Zr2Ta3Ge4 (P21/c), (010) surface, 13.9 Å film by DFT-PBEsol => N(E) within ~0.2 eV of EF 0.476 states/eV per atom
tetragonal Fe3CoNi (P4mm, no. 99), (1 1 0) face, film 6.9 angstroms in thickness by DFT-PBEsol => N(E) within ~0.2 eV of EF 1.167 states/eV per atom, spin polarization near the Fermi level -53.69 %, maximum local spin moment 2.942 μ_B
Fe6Co5Ni, (10-10) slab, parent-cubic {211} orientation, thickness of about 10 Å, with replacement of the outermost iron by platinum by DFT-PBEsol => N(E) within ~0.2 eV of EF 0.887 states/eV per atom, spin polarization near the Fermi level -63.49 %, maximum local spin moment 2.848 μ_B
monoclinic La2NiAgZn (P2_1/m, no. 11), (0 1 0) face, film 6.7 angstroms in thickness by DFT-r2SCAN => N(E) within ~0.2 eV of EF 0.813 states/eV per atom
Mn4Al3, (001) slab, ~10 Å thick ({100} of the parent cubic lattice) by DFT-PBEsol => N(E) within ~0.2 eV of EF 0.982 states/eV per atom
trigonal HfTi2Te6 (P-31m, no. 162) by rVV10 => N(E) within ~0.2 eV of EF 0.503 states/eV per atom, modulus of rigidity (Hill average) 19.14 GPa, isotropic Young's modulus in the Voigt–Reuss–Hill (VRH) scheme 47.99 GPa, c11 73.53 GPa, c12 20.11 GPa, c13 17.09 GPa
VTaC2, (100) slab, roughly 13 angstroms thick by DFT-r2SCAN => N(E) within ~0.2 eV of EF 0.415 states/eV per atom
Ti2TaMn (P4/mmm), (110) surface, 8.4 Å film by rev-vdW-DF2 => N(E) within ~0.2 eV of EF 1.031 states/eV per atom
orthorhombic VPd (Pnma, no. 62), (1 0 0) face, film 13.8 angstroms in thickness by DFT-HSE06 => N(E) within ~0.2 eV of EF 0.491 states/eV per atom, spin polarization near the Fermi level -4.04 %, maximum local spin moment 2.542 μ_B
tetragonal Ti4MoIr3 (I4/mmm, no. 139) by DFT-HSE06 => N(E) within ~0.2 eV of EF 0.419 states/eV per atom
orthorhombic Hf2NbAl (Cmcm, no. 63), (0 1 0) face, film 14.8 angstroms in thickness by DFT-r2SCAN => N(E) within ~0.2 eV of EF 1.037 states/eV per atom
RhNiCuZn (F-43m), (110) surface, 4.1 Å film by vdW-DF-cx => N(E) within ~0.2 eV of EF 1.504 states/eV per atom
trigonal Pt7Au2 (P-31m, no. 162), (0001) face, film 6.9 angstroms in thickness by DFT-PBEsol => N(E) within ~0.2 eV of EF 1.832 states/eV per atom
BaAu4As2 (C2/m) by rVV10 => N(E) within ~0.2 eV of EF 0.286 states/eV per atom
Pt3Sn2 (Pnma), (110) surface, 8.9 Å film by DFT-PBEsol => N(E) within ~0.2 eV of EF 0.558 states/eV per atom
tetragonal BaCaZn (I4mm, no. 107), (1 1 0) face, film 13.6 angstroms in thickness by DFT-r2SCAN => N(E) within ~0.2 eV of EF 0.927 states/eV per atom
Heusler TiCo2Sn (Fm-3m), (110) surface, 4.2 Å film by DFT (LDA) => N(E) within ~0.2 eV of EF 1.003 states/eV per atom, maximum local spin moment 0.001 μ_B
ZrPd2In, (110) slab, roughly 7 angstroms thick by BLYP => N(E) within ~0.2 eV of EF 0.813 states/eV per atom
Y4Ga2O (I4/mmm), (100) surface, 11.2 Å film by BEEF-vdW => N(E) within ~0.2 eV of EF 0.729 states/eV per atom
monoclinic La3GaO (C2/m, no. 12), (1 1 0) face, film 12.4 angstroms in thickness by SOGGA => N(E) within ~0.2 eV of EF 0.991 states/eV per atom
trigonal CoAu2CuSn4 (P3m1, no. 156), (11-20) face, film 8.2 angstroms in thickness by DFT-PBEsol => N(E) within ~0.2 eV of EF 0.647 states/eV per atom
tetragonal BaZn2InSn (P4/nmm, no. 129), (1 0 0) face, film 4.6 angstroms in thickness by DFT-PBEsol => N(E) within ~0.2 eV of EF 0.517 states/eV per atom
tetragonal Ca4Al2N (I4_1/amd, no. 141), (1 1 0) face, film 6.8 angstroms in thickness by r2SCAN+D3(BJ)-ATM => N(E) within ~0.2 eV of EF 0.547 states/eV per atom
cubic ZrIrNiAl (F-43m, no. 216), (1 1 0) face, film 8.8 angstroms in thickness by DFT (LDA) => N(E) within ~0.2 eV of EF 0.667 states/eV per atom
tetragonal CaLa4Zn5 (P4/mmm, no. 123), (1 1 0) face, film 5.2 angstroms in thickness by DFT-PBEsol => N(E) within ~0.2 eV of EF 1.365 states/eV per atom
Zr2IrPtSi2 (Pmn21), (010) surface, 13.1 Å film by DFT-HSE06 => N(E) within ~0.2 eV of EF 0.425 states/eV per atom
tetragonal CaLa4N4 (I4/m, no. 87) by WC => N(E) within ~0.2 eV of EF 0.575 states/eV per atom
monoclinic Tb2Mo3Si4 (P2_1/c, no. 14), (0 1 0) face, film 13.7 angstroms in thickness by DFT-PBEsol => N(E) within ~0.2 eV of EF 1.960 states/eV per atom, spin polarization near the Fermi level -72.15 %, maximum local spin moment 5.980 μ_B
tetragonal Cu8P (I4/mmm, no. 139), (1 0 0) face, film 3.8 angstroms in thickness by DFT-r2SCAN => N(E) within ~0.2 eV of EF 0.419 states/eV per atom
RuCo2Al, (110) slab, roughly 8 angstroms thick by DFT-PBEsol => N(E) within ~0.2 eV of EF 0.834 states/eV per atom, spin polarization near the Fermi level -12.90 %, maximum local spin moment 1.458 μ_B
BaMg5Ga2 (Immm), (010) surface, 12.2 Å film by DFT-PBEsol (remark: doubtful) => N(E) within ~0.2 eV of EF 0.467 states/eV per atom
HfNbCoSi2 (C2/m), (010) surface, 7.6 Å film by DFT-PBEsol => N(E) within ~0.2 eV of EF 0.808 states/eV per atom